Simulation summary

## ordered Sr0.25Ca0.75Si [Pmm2]
r2SCAN results
total magnetic moment per atom: 0.00 μB/atom

## ordered Mg0.125Zn0.875TiN2 [P1]
r²SCANh results
total magnetic moment per atom: 0.00 μB/atom

## V5Ge [P-3c1]
r2SCAN results
total magnetic moment per atom: 0.00 μB/atom

## Pd6Ag5Sb [Immm]
r2SCAN results
total magnetic moment per atom: 0.00 μB/atom

## LiSrYS3 [C2/m]
r2SCAN results
total magnetic moment per atom: 0.00 μB/atom

## Ti3GeO8 [Cmmm]
r²SCAN+rVV10 results
total magnetic moment per atom: 0.00 μB/atom

## Y4MgPd [F-43m]
r2SCAN results
remark: the magnetic order is undecided
total magnetic moment per atom: 0.10 μB/atom

## GdBN2 [R-3c]
r2SCAN results
remark: the magnetic order is undecided
total magnetic moment per atom: 0.00 μB/atom

## NaPd2H2 [I4/mmm]
r2SCAN results
total magnetic moment per atom: 0.00 μB/atom

## RbNi5As3 [Cmcm]
r2SCAN results
total magnetic moment per atom: 0.00 μB/atom

## hexagonal SrNiO3 [P63/mmc]
HSE06 results
total magnetic moment per atom: 0.00 μB/atom

## US2O9 [P-1]
r²SCAN+rVV10 results
total magnetic moment per atom: 0.00 μB/atom

## double perovskite Sr2CdWO6 [P21/c]
HSE06 results
total magnetic moment per atom: 0.00 μB/atom

## BaSr2PbF8 [I4/mmm]
r2SCAN results
total magnetic moment per atom: 0.00 μB/atom

## A15 Mo3Sn [Pm-3n]
r²SCAN+rVV10 results
total magnetic moment per atom: 0.00 μB/atom

## Cu3As [Pm-3m]
r2SCAN results
total magnetic moment per atom: 0.00 μB/atom

## Mg2CdTe3 [Cc]
r²SCAN+rVV10 results
total magnetic moment per atom: 0.00 μB/atom

## TbMoB4 [Pbam]
HSE06 results
remark: 4f moments left out
total magnetic moment per atom: 0.00 μB/atom

## CaPtZn [Imma]
r²SCAN+rVV10 results
total magnetic moment per atom: 0.00 μB/atom

## SiTe [R3m]
r2SCAN results
total magnetic moment per atom: 0.00 μB/atom

## K16Na16TiO3(TeO3)15 [P3]
r2SCAN results
total magnetic moment per atom: 0.00 μB/atom

## brucite Mg(OH)2 [P-3m1]
r2SCAN results
total magnetic moment per atom: 0.00 μB/atom

## Ba19In9N9 [C2/m]
r2SCAN results
total magnetic moment per atom: 0.00 μB/atom

## GaAlSe3 [Cc]
r²SCAN+rVV10 results
total magnetic moment per atom: 0.00 μB/atom